{"formula": "PdAuBi6 (11-20) surface", "sg": "R-3", "case": "7.0 Å thin film", "xc": "r2SCAN meta-GGA", "mean density of states in a window of roughly ±0.2 eV centred on EF [states/eV per atom]": 0.299}
{"formula": "Cu2Zn3 (010) surface", "sg": "Fdd2", "case": "9.2 Å thin film", "xc": "HSEsol", "mean density of states in a window of roughly ±0.2 eV centred on EF [states/eV per atom]": 0.267}
{"formula": "TiSn2S6", "sg": "R-3", "xc": "DFT-LDA", "remark": "doubtful: it relaxed to a cell whose proportions differ from the given one's by over 8%", "mean density of states in a window of roughly ±0.2 eV centred on EF [states/eV per atom]": 0.242}
{"formula": "Mg4ScRh5", "sg": "P4/mmm", "xc": "r2SCAN meta-GGA", "remark": "doubtful", "mean density of states in a window of roughly ±0.2 eV centred on EF [states/eV per atom]": 0.491}
{"formula": "MgSc2Br6", "sg": "C2/m", "case": "two-dimensional structure, N = 2 layers", "xc": "optB88-vdW", "mean density of states in a window of roughly ±0.2 eV centred on EF [states/eV per atom]": 0.658}
{"formula": "LaPtPdIn (10-10) surface", "sg": "P63mc", "case": "12.0 Å thin film", "xc": "HSE06 hybrid DFT", "mean density of states in a window of roughly ±0.2 eV centred on EF [states/eV per atom]": 0.505}
{"formula": "AlB2-type HfB2 (11-20) surface", "sg": "P6/mmm", "case": "9.4 Å thin film", "xc": "r2SCAN meta-GGA", "mean density of states in a window of roughly ±0.2 eV centred on EF [states/eV per atom]": 0.434}
{"formula": "Ti2Ni2Ga", "sg": "P4/mbm", "case": "(100) surface, 10.0 Å film", "xc": "DFT (PBEsol)", "mean density of states in a window of roughly ±0.2 eV centred on EF [states/eV per atom]": 1.058}
{"formula": "InSn3", "sg": "P-6m2", "xc": "r2SCAN meta-GGA", "mean density of states in a window of roughly ±0.2 eV centred on EF [states/eV per atom]": 0.449, "avg. Fermi velocity vF [10⁵ m/s]": 11.46}
{"formula": "TiNi4 (110) surface", "sg": "I4/m", "case": "11.9 Å thin film", "xc": "HSE12s", "mean density of states in a window of roughly ±0.2 eV centred on EF [states/eV per atom]": 0.630}
{"formula": "Sr2Ga3", "sg": "Fdd2", "xc": "r2SCAN meta-GGA", "mean density of states in a window of roughly ±0.2 eV centred on EF [states/eV per atom]": 0.536}
{"formula": "Sc3Ru2Ir", "sg": "P-3m1", "case": "(10-10) surface, 3.9 Å film", "xc": "r2SCAN+SOC", "mean density of states in a window of roughly ±0.2 eV centred on EF [states/eV per atom]": 0.696}
{"formula": "Pd3Al (101) surface", "sg": "I4/mcm", "case": "6.7 Å thin film", "xc": "r2SCAN-L", "mean density of states in a window of roughly ±0.2 eV centred on EF [states/eV per atom]": 0.391}
{"formula": "CaCo2As2 (101) surface", "sg": "I4/mmm", "case": "3.7 Å thin film", "xc": "DFT (PBEsol)", "mean density of states in a window of roughly ±0.2 eV centred on EF [states/eV per atom]": 0.646, "highest spin moment of any atom [μ_B]": 0.000}
{"formula": "Mo3Co3Al2 (10-10) surface", "sg": "R32", "case": "6.0 Å thin film", "xc": "HSE12s", "mean density of states in a window of roughly ±0.2 eV centred on EF [states/eV per atom]": 0.506}
{"formula": "Sc7Ge2Te2 (010) surface", "sg": "Imm2", "case": "13.7 Å thin film", "xc": "DFT (PBEsol)", "mean density of states in a window of roughly ±0.2 eV centred on EF [states/eV per atom]": 1.154}
{"formula": "ZrNb3N4", "sg": "P-6m2", "case": "(11-20) surface, 6.0 Å film", "xc": "r2SCAN meta-GGA", "mean density of states in a window of roughly ±0.2 eV centred on EF [states/eV per atom]": 0.612}
{"formula": "Zr2TiGa2 (100) surface", "sg": "P4/mbm", "case": "7.0 Å thin film", "xc": "r2SCAN+D3(BJ)-ATM", "mean density of states in a window of roughly ±0.2 eV centred on EF [states/eV per atom]": 0.628, "spin polarization P close to the Fermi level [%]": 1.52, "highest spin moment of any atom [μ_B]": 1.202}
{"formula": "UAs2 (100) surface", "sg": "P4/nmm", "case": "7.8 Å thin film", "xc": "PBEsol+SOC", "mean density of states in a window of roughly ±0.2 eV centred on EF [states/eV per atom]": 1.876, "highest spin moment of any atom [μ_B]": 1.150, "magnitude of the largest atomic orbital magnetic moment [μ_B]": 1.565}
{"formula": "MoO2", "case": "thin film exposing the (110) face, ~10 Å thick, outermost O replaced by S", "xc": "rev-vdW-DF2", "mean density of states in a window of roughly ±0.2 eV centred on EF [states/eV per atom]": 0.560}
{"formula": "AgCu9 (100) surface", "sg": "Cmmm", "case": "5.5 Å thin film", "xc": "HSE06 hybrid DFT", "mean density of states in a window of roughly ±0.2 eV centred on EF [states/eV per atom]": 0.272}
{"formula": "HoNi2B2C (100) surface", "sg": "I4/mmm", "case": "5.2 Å thin film", "xc": "DFT (PBEsol)", "mean density of states in a window of roughly ±0.2 eV centred on EF [states/eV per atom]": 1.059, "spin polarization P close to the Fermi level [%]": -56.48, "highest spin moment of any atom [μ_B]": 3.704}
{"formula": "FeCo3Ga2", "sg": "P4/mmm", "xc": "PBEsol+SOC", "mean density of states in a window of roughly ±0.2 eV centred on EF [states/eV per atom]": 0.480, "highest spin moment of any atom [μ_B]": 2.804, "magnitude of the largest atomic orbital magnetic moment [μ_B]": 0.051}
{"formula": "MgLa3Pt2AuIn2 (110) surface", "sg": "Amm2", "case": "8.0 Å thin film", "xc": "EV93", "mean density of states in a window of roughly ±0.2 eV centred on EF [states/eV per atom]": 0.754}
{"formula": "CsCuCoS2 (100) surface", "sg": "I-4m2", "case": "7.7 Å thin film", "xc": "r2SCAN meta-GGA", "mean density of states in a window of roughly ±0.2 eV centred on EF [states/eV per atom]": 0.297, "highest spin moment of any atom [μ_B]": 2.261}
{"formula": "La3RhAu", "sg": "Cmcm", "xc": "TM", "mean density of states in a window of roughly ±0.2 eV centred on EF [states/eV per atom]": 0.954}
{"formula": "YRh2PdGa4", "sg": "R-3m", "xc": "HSE06 hybrid DFT", "mean density of states in a window of roughly ±0.2 eV centred on EF [states/eV per atom]": 0.339}
{"formula": "HfPt2", "case": "thin film exposing the (101) face, t_film ≈ 13 Å, surface ∥ parent {301}_tet, Pd replacing the outermost Pt", "xc": "HSE06 hybrid DFT", "mean density of states in a window of roughly ±0.2 eV centred on EF [states/eV per atom]": 0.316}
{"formula": "TaVMo", "case": "(100) film, about 8 Å thick (on the ordered crystal's own axes)", "xc": "DFT (PBEsol)", "mean density of states in a window of roughly ±0.2 eV centred on EF [states/eV per atom]": 0.909}
{"formula": "Ba3MnSb2O6 (10-10) surface", "sg": "P-3m1", "case": "15.0 Å thin film", "xc": "DFT-LDA", "mean density of states in a window of roughly ±0.2 eV centred on EF [states/eV per atom]": 0.174, "spin polarization P close to the Fermi level [%]": 24.18, "highest spin moment of any atom [μ_B]": 3.987}
{"formula": "Ba2In2Bi2P (010) surface", "sg": "C2/m", "case": "8.6 Å thin film", "xc": "HSE06 hybrid DFT", "mean density of states in a window of roughly ±0.2 eV centred on EF [states/eV per atom]": 0.050}
{"formula": "Sc4IrCu2Zn (10-10) surface", "sg": "R-3m", "case": "4.0 Å thin film", "xc": "N12", "mean density of states in a window of roughly ±0.2 eV centred on EF [states/eV per atom]": 1.069}